Simulation summary

Within DFT-PBEsol, Cr on Al's site in zinc-blende AlP [F-43m] (charge +1, 2 unpaired electrons) is found to have a nearest-neighbor Cr–P distance (4 P atoms) of 2.29 angstrom and a spring constant along the Cr–P axis for each of the 4 nearest P atoms of 7.8 eV/Å².